Simulation summary

Within r2SCAN+rVV10, monoclinic HfO<sub>2</sub> of space group P21/c doped with La (6.25% of cation sites) and Si (3.12% of cation sites), compensated by vacancies on 1.56% of O sites (stress-free, one quasi-random Hf29La2SiO63 cell) is found to have an ECN(La) of 6.5, a mean interatomic distance from La to its bonded neighbors of 2.364 Å, an ECN(Hf) of 6.5, a mean interatomic distance from Hf to its bonded neighbors of 2.120 Å, an ECN(Si) of 4.0 and a mean interatomic distance from Si to its bonded neighbors of 1.668 Å.